Computed values

orthorhombic ordered Cd0.75Mg0.25O in Pmmm, #47 by DFT-PBEsol → formation energy per atom -1.4 eV per atom
trigonal Al2B4As3Sb3 in P3m1, #156 by PET-MAD-S 1.6 (machine-learned potential) → formation energy per atom 0.0 eV per atom
orthorhombic CoMn3 in Pmmm, #47 by SevenNet-0 (machine-learned potential) → formation energy per atom -0.1 eV per atom
tetragonal Cu2PtMn in I4/mmm, #139 by SevenNet-0 (machine-learned potential) → formation energy per atom -0.1 eV per atom